Computed values

PBEsol on HSE06 geometries gives a Cl_O center in baddeleyite (zirconia) (charge 0, spin 1/2, on the O site with 3 Zr at a mean 2.09 Å, about C1 symmetry, nucleus: Zr with 7 O at 2.06 to 2.30 Å, 3.3 Å from the atom with the most spin) (remark: hardly checked against measurements for such a metal; the orbital term is left out, and may be large; the isotropic part lacks core polarization) an axial ⁹¹Zr hyperfine coupling b (A∥ = a + 2b) of -1.00 MHz.
DD-PBE0 on HSE06 geometries gives C on O's site next to a vacancy of O in HfZrO4 [Pc] (polar orthorhombic phase, Hf and Zr in alternate (001) planes, charge +1, spin 1/2, on the O site with 2 Hf and 2 Zr at a mean 2.19 Å and the O site with 2 Hf and 2 Zr at a mean 2.19 Å, about C1 symmetry, nucleus: Zr with 6 O at 2.06 to 2.28 Å and 1 C at 2.32 Å, 2.32 Å from the atom with the most spin) (remark: this charge is never the stable one; the isotropic part lacks core polarization) an axial ⁹¹Zr hyperfine coupling b (A∥ = a + 2b) of -7.43 MHz.